{"formula": "KPbIClBr", "sg": "Pmmm", "xc": "PET-MAD-S 1.6 (machine-learned potential)", "isotropic shear modulus μ (Hill approximation) [GPa]": 8.05, "Young's modulus E in the Hill approximation [GPa]": 21.27}
{"formula": "Mg3PdCo8", "sg": "P-4m2", "xc": "EAM (force field)", "isotropic shear modulus μ (Hill approximation) [GPa]": 52.25, "Young's modulus E in the Hill approximation [GPa]": 139.7, "elastic modulus C11 [GPa]": 213.1, "elastic modulus C12 [GPa]": 101.7, "elastic modulus C13 [GPa]": 112.0, "elastic modulus C33 [GPa]": 205.6}
{"formula": "CaAl2Si2-type BaCd2As2", "sg": "P-3m1", "xc": "PET-MAD-S 1.6 (machine-learned potential)", "isotropic shear modulus μ (Hill approximation) [GPa]": 27.51, "Young's modulus E in the Hill approximation [GPa]": 69.33, "elastic modulus C11 [GPa]": 91.40, "elastic modulus C12 [GPa]": 26.40, "elastic modulus C13 [GPa]": 29.11, "elastic modulus C33 [GPa]": 81.44}
{"formula": "Mg2Cl3Br", "sg": "P3m1", "xc": "PET-MAD-S 1.6+D3(BJ) (machine-learned potential)", "isotropic shear modulus μ (Hill approximation) [GPa]": 16.00, "Young's modulus E in the Hill approximation [GPa]": 39.49, "elastic modulus C11 [GPa]": 76.30, "elastic modulus C12 [GPa]": 18.33, "elastic modulus C13 [GPa]": 6.99, "elastic modulus C33 [GPa]": 30.68}
{"formula": "Pd2In3Al", "sg": "Cmmm", "xc": "PET-OMat-S (machine-learned potential)", "isotropic shear modulus μ (Hill approximation) [GPa]": 16.98, "Young's modulus E in the Hill approximation [GPa]": 47.33, "Hill-averaged Poisson ratio": 0.394, "longitudinal acoustic velocity (polycrystalline average) [km s⁻¹]": 3.581, "polycrystalline shear wave velocity [km s⁻¹]": 1.498, "Θ_D (elastic) [K]": 181.8}
{"formula": "TiCoIrAl", "sg": "Pmmm", "xc": "MACE-MPA-0 (machine-learned potential)", "isotropic shear modulus μ (Hill approximation) [GPa]": 71.40, "Young's modulus E in the Hill approximation [GPa]": 192.8, "Hill-averaged Poisson ratio": 0.350, "longitudinal acoustic velocity (polycrystalline average) [km s⁻¹]": 5.566, "polycrystalline shear wave velocity [km s⁻¹]": 2.673, "Θ_D (elastic) [K]": 375.4}
{"formula": "Tl2LiScF6", "sg": "Fm-3m", "case": "under an applied pressure of 6 GPa", "xc": "GGA-PBE", "isotropic shear modulus μ (Hill approximation) [GPa]": 25.56, "Young's modulus E in the Hill approximation [GPa]": 68.63, "elastic modulus C11 [GPa]": 94.04, "elastic modulus C12 [GPa]": 61.91, "elastic modulus C44 [GPa]": 34.90}
{"formula": "NbMo2ReS8", "sg": "Imm2", "xc": "PET-MAD-S 1.6+D3(BJ) (machine-learned potential)", "isotropic shear modulus μ (Hill approximation) [GPa]": 40.55, "Young's modulus E in the Hill approximation [GPa]": 98.58}
{"formula": "ZrHf3O8", "sg": "Cm", "xc": "SevenNet-l3i5 (machine-learned potential)", "isotropic shear modulus μ (Hill approximation) [GPa]": 44.23, "Young's modulus E in the Hill approximation [GPa]": 122.7, "Hill-averaged Poisson ratio": 0.388, "longitudinal acoustic velocity (polycrystalline average) [km s⁻¹]": 5.751, "polycrystalline shear wave velocity [km s⁻¹]": 2.464, "Θ_D (elastic) [K]": 341.3}
{"formula": "AuZnAl", "sg": "F-43m", "xc": "SevenNet-l3i5 (machine-learned potential)", "isotropic shear modulus μ (Hill approximation) [GPa]": 8.40, "Young's modulus E in the Hill approximation [GPa]": 24.41, "elastic modulus C11 [GPa]": 94.45, "elastic modulus C12 [GPa]": 80.73, "elastic modulus C44 [GPa]": 9.63, "Hill-averaged Poisson ratio": 0.452}
{"formula": "PdCo3Si4", "sg": "Pm", "xc": "PET-OMat-S (machine-learned potential)", "isotropic shear modulus μ (Hill approximation) [GPa]": 81.45, "Young's modulus E in the Hill approximation [GPa]": 211.6}
{"formula": "rutile NbO2", "xc": "SevenNet-0 (machine-learned potential)", "isotropic shear modulus μ (Hill approximation) [GPa]": 68.50, "Young's modulus E in the Hill approximation [GPa]": 186.3, "elastic modulus C11 [GPa]": 294.9, "elastic modulus C12 [GPa]": 246.2, "elastic modulus C13 [GPa]": 162.4, "elastic modulus C33 [GPa]": 281.9, "lab value": "NbO2 (tetragonal, I41/a): shear modulus = 97.7 GPa (298 K, Hill average from single-crystal constants, ultrasonic pulse)"}
{"formula": "Hg2SSe", "sg": "R-3m", "xc": "PET-OMat-S (machine-learned potential)", "isotropic shear modulus μ (Hill approximation) [GPa]": 20.70, "Young's modulus E in the Hill approximation [GPa]": 55.62, "elastic modulus C11 [GPa]": 86.34, "elastic modulus C12 [GPa]": 46.84, "elastic modulus C13 [GPa]": 45.25, "elastic modulus C33 [GPa]": 86.95}
{"formula": "CuAl3", "sg": "Pm-3m", "xc": "PET-OMat-S (machine-learned potential)", "isotropic shear modulus μ (Hill approximation) [GPa]": 26.87, "Young's modulus E in the Hill approximation [GPa]": 74.30, "relative energy E_rel (reference: C2/m structure) [meV atom⁻¹]": 26.82, "Hill-averaged Poisson ratio": 0.383, "longitudinal acoustic velocity (polycrystalline average) [km s⁻¹]": 5.956, "polycrystalline shear wave velocity [km s⁻¹]": 2.595}
{"formula": "ZrTiSiGe", "sg": "Pm", "xc": "PET-MAD-S 1.6 (machine-learned potential)", "isotropic shear modulus μ (Hill approximation) [GPa]": 80.74, "Young's modulus E in the Hill approximation [GPa]": 199.5}
{"formula": "Al2SnO5", "sg": "Cmcm", "xc": "rigid-ion Morse (force field)", "isotropic shear modulus μ (Hill approximation) [GPa]": 84.73, "Young's modulus E in the Hill approximation [GPa]": 221.3, "Hill-averaged Poisson ratio": 0.306, "longitudinal acoustic velocity (polycrystalline average) [km s⁻¹]": 7.895, "polycrystalline shear wave velocity [km s⁻¹]": 4.176, "Θ_D (elastic) [K]": 628.8}
{"formula": "W3MoO12", "sg": "P4/mmm", "xc": "SevenNet-0 (machine-learned potential)", "isotropic shear modulus μ (Hill approximation) [GPa]": 112.2, "Young's modulus E in the Hill approximation [GPa]": 287.1, "elastic modulus C11 [GPa]": 564.3, "elastic modulus C12 [GPa]": 40.35, "elastic modulus C13 [GPa]": 42.74, "elastic modulus C33 [GPa]": 570.6}
{"formula": "Si2CN", "sg": "R-3m", "xc": "PET-MAD-S 1.6 (machine-learned potential)", "isotropic shear modulus μ (Hill approximation) [GPa]": 147.6, "Young's modulus E in the Hill approximation [GPa]": 363.4, "elastic modulus C11 [GPa]": 523.7, "elastic modulus C12 [GPa]": 105.5, "elastic modulus C13 [GPa]": 49.38, "elastic modulus C33 [GPa]": 570.0}
{"formula": "TiWGe", "sg": "P-62m", "xc": "PET-OMat-S (machine-learned potential)", "isotropic shear modulus μ (Hill approximation) [GPa]": 71.27, "Young's modulus E in the Hill approximation [GPa]": 189.5, "elastic modulus C11 [GPa]": 294.0, "elastic modulus C12 [GPa]": 159.1, "elastic modulus C13 [GPa]": 141.2, "elastic modulus C33 [GPa]": 220.0}
{"formula": "AlWCo6", "sg": "P4/mmm", "xc": "PET-OMat-S (machine-learned potential)", "isotropic shear modulus μ (Hill approximation) [GPa]": 101.7, "Young's modulus E in the Hill approximation [GPa]": 259.5, "elastic modulus C11 [GPa]": 270.9, "elastic modulus C12 [GPa]": 150.8, "elastic modulus C13 [GPa]": 158.9, "elastic modulus C33 [GPa]": 257.6}
{"formula": "TaNbCN", "sg": "P-6", "xc": "MACE-MPA-0 (machine-learned potential)", "isotropic shear modulus μ (Hill approximation) [GPa]": 77.46, "Young's modulus E in the Hill approximation [GPa]": 212.2, "elastic modulus C11 [GPa]": 340.9, "elastic modulus C12 [GPa]": 234.8, "elastic modulus C13 [GPa]": 195.6, "elastic modulus C33 [GPa]": 535.0}
{"formula": "Sc2InGaO6", "sg": "R3", "xc": "GGA-PBEsol", "isotropic shear modulus μ (Hill approximation) [GPa]": 76.44, "Young's modulus E in the Hill approximation [GPa]": 201.5, "elastic modulus C11 [GPa]": 315.4, "elastic modulus C12 [GPa]": 156.7, "elastic modulus C13 [GPa]": 121.0}
{"formula": "MgZn2Se3", "sg": "Pmm2", "xc": "SevenNet-0 (machine-learned potential)", "isotropic shear modulus μ (Hill approximation) [GPa]": 20.29, "Young's modulus E in the Hill approximation [GPa]": 53.96}
{"formula": "Ce4AuCdCu2", "sg": "Pmmm", "xc": "PET-OMat-S (machine-learned potential)", "isotropic shear modulus μ (Hill approximation) [GPa]": 32.33, "Young's modulus E in the Hill approximation [GPa]": 83.28}